DFT results

* corundum (Al$_{2}$O$_{3}$), complex of F at the O position and F at the O position (FO–FO), charge -1, spin 1/2, about C1 symmetry, nucleus: Al with 1 F at 1.89 Å and 2 O at 1.89 to 1.93 Å, with the most spin: HSE06 (remark: this charge is never the stable one; the isotropic part lacks core polarization) principal ²⁷Al hyperfine value (smallest in size) -26.5 MHz, principal ²⁷Al hyperfine value (middle in size) -35.3 MHz, principal ²⁷Al hyperfine value (largest in size) 71.0 MHz
* 2H-AlN, complex of Li at the Al position and Ge at the Al position (LiAl–GeAl), charge +1, spin 1, about C1 symmetry, nucleus: Al with 4 N at 1.87 to 1.89 Å, 1.89 Å from the atom with the most spin, mean of 2 alike: HSE06 (remark: the ground state is unsure; the isotropic part lacks core polarization) principal ²⁷Al hyperfine value (smallest in size) -12.1 MHz, principal ²⁷Al hyperfine value (middle in size) -13.8 MHz, principal ²⁷Al hyperfine value (largest in size) -14.2 MHz